La2NiGeO6 (space group C2/m, #12), silicon-for-germanium substitution, 1 of 4 replaced / r2SCAN+rVV10 (remark: not the ground state) / cell spin magnetic moment: 8 μB / maximum local spin moment: 1.678 μB
Ga5N3As2 (space group C2, #5) / DFT-r2SCAN / effective mass of electrons: 0.09 m0
YSc3Ni4 (space group R-3m, #166), neutral yttrium vacancy, 32-atom cell, μ_i = μ_i(pure element) / DFT-HSE06 (remark: doubtful: it includes the strain energy of another functional's geometry) / ΔE_f: 2.99 eV
niobium diselenide (space group P63/mmc, #194), titanium-for-niobium substitution (site 2 of 2), 8.33% Ti substitution / DFT-HSE06 / cell spin magnetic moment: 5.345 μB / maximum local spin moment: 0.645 μB
strontium selenate (space group I41/a, #88), (001) face, 12.1 Å thick / HSE03 / valence band maximum below the vacuum level: 8.29 eV
LiH3Si2O6 (space group Fdd2) / MACE-MPA-0 (machine-learned potential) / B_0: 31 GPa
LaRhSn5 (space group P4/mmm, #123) / DFT-r2SCAN / density of states within about 0.4 eV of the Fermi energy: 0.463 states/eV per atom
Au4CuInSn6 (space group R3), Li substituting for Au (site 1 of 4), 1 in 8 / DFT-r2SCAN / energy of substitution: -0.19 eV
Sr2Pt5Ag5 (space group Pmmm), Al substituting for Pt (next to 5 Ag and 3 Pt), 1 in 10 / r2SCAN+rVV10 / density of states within about 0.4 eV of the Fermi energy: 0.335 states/eV per atom
Co2AgCu (space group I4/mmm, #139), (100) face, 3.6 Å thick / DFT-HSE06 (remark: doubtful) / work function: 4.25 eV
TiRh2Si (space group I4/mmm, #139) / MACE-MPA-0 (machine-learned potential) / elastic stiffness c44: 60.63 GPa / VRH Poisson's ratio: 0.363
Ni15Sn4Sb (space group P4/mmm, #123), bismuth-for-tin substitution (site 1 of 2), 25% Bi substitution / DFT-r2SCAN (remark: doubtful: the average over energy may be far from the value at the Fermi level itself, and can even change the other way) / density of states within about 0.4 eV of the Fermi energy: 0.646 states/eV per atom
Hg3Zn3S4Se2 (space group Cm), neutral Zn interstitial, 36-atom cell / DFT-PBEsol (remark: doubtful: a label or description may not fit the structure that was computed) / calculated largest energy gap near the Fermi level: 0.365 eV / calculated highest occupied to lowest unoccupied eigenvalue gap: 0.365 eV
ZnPbSi (space group F-43m, #216) / rSCAN (remark: doubtful: it includes the strain energy of another functional's geometry) / Zn2Si–Pb2Si mixing energy (Fm-3m endmembers as reference): 185.5 meV atom⁻¹
Ta6Mo5Co (space group Immm) / DFT-PBEsol / B_0: 244 GPa
lead monoxide (space group Pnma, #62), nanosheet, thickness of 4 layers / LAK / hole eff. mass (directional harmonic avg.): 2.341 m0
Nb2MoAl9 (space group C2/m, #12), zinc-for-aluminum substitution (site 5 of 5), 1 of 27 replaced / PBEsol+SOC / density of states within about 0.4 eV of the Fermi energy: 0.234 states/eV per atom / cell spin magnetic moment: 0.612 μB / maximum local spin moment: 0.265 μB / maximum absolute local orbital moment: 0.000 μB
Li4CuNCl2 (space group Immm, #71), (100) face, 9.0 Å thick / HSEsol / valence band maximum below the vacuum level: 3.42 eV
LuHCl (space group R-3m, #166), nanosheet, 1L / r2SCAN+rVV10+SOC / heat of formation: -1.59 eV per atom
Mg2ZrAu2Ga2 (space group C2/m, #12) / DFT-PBEsol / volume: 18.5 A^3/atom
V2Se3, neutral Se vacancy (site 3 of 3) in a sheet, 30-atom cell, V-rich / r2SCAN+SOC (remark: doubtful: it includes the strain energy of another functional's geometry) / ΔE_f: 0.33 eV
MgH4O2Br2 (space group C2/m, #12), neutral oxygen interstitial, 27-atom cell, μ_i = μ_i(pure element) / N12 / ΔE_f: 0.70 eV
Ga8P3As4Sb (space group Pm) / DFT (LDA) / calculated highest occupied to lowest unoccupied eigenvalue gap: 0.166 eV
CoAgCu2 (space group R3m, #160), (11-20) face, 7.8 Å thick / DFT-HSE06 / net spin moment: 0.50 μB/atom